First-principles data

When orthorhombic Y3RhTe4 in Amm2 is calculated with r²SCAN+rVV10, the net magnetic moment μ is 0.00 μ_B/atom.
We ran r2SCAN meta-GGA on trigonal NiMn2F6 in P-31m and found that its calculated density is 4.38 g/cm^3, its formation energy ΔEcp relative to the most competing phases is 47 meV per atom and its cohesive energy per atom is 4.45 eV per atom.
When hexagonal Li2O2 is calculated with DD-r²SCANH, the smallest vertical gap relative to the band gap Eg, both from DD-r2SCANH is 0.00 eV.
We ran G0W0 with the Bethe-Salpeter equation (from r²SCAN) on K2MgCdBr6 in P21/m and found that its lowest direct excitonic transition energy from G₀W₀ and the Bethe–Salpeter equation is 4.94 eV and its theoretical binding energy of the exciton associated with the optical gap is 0.73 eV.
When monoclinic Bi3Al2Te3I2Br7 in Cm is calculated with r²SCAN+D4, the formation enthalpy is -0.81 eV per atom.
When orthorhombic Li3CuO2 in Ibam is calculated with DD-r²SCANH with spin-orbit coupling, the smallest vertical gap relative to the band gap Eg, both from DD-r2SCANH is 0.00 eV.
We ran r2SCAN meta-GGA on tetragonal La4LuIrPb2 in I4/mcm and found that its calculated density is 9.03 g/cm^3, its cohesive energy per atom is 4.81 eV per atom and its density of states at the Fermi level is 0.63 per eV per atom.
When rhombohedral LiIO3 in R-3 is calculated with r²SCAN+rVV10, the net magnetic moment μ is 0.00 μ_B/atom.
When MnTi2Br6 in P-31m is calculated with r²SCAN+U+rVV10, the layer exfoliation energy is 12.5 meV/Å².
We ran r2SCAN meta-GGA on monoclinic WReO5(OH) in Pm and found that its average volume per atom is 12.0 Å³/atom.
We ran r²SCAN+rVV10 on monoclinic La2TeI4 in C2/m and found that its calculated density is 5.78 g/cm^3 and its cohesive energy per atom is 4.17 eV per atom.
When hexagonal Sr(OH)F in P63mc is calculated with r²SCAN+rVV10, the formation enthalpy is -2.80 eV per atom.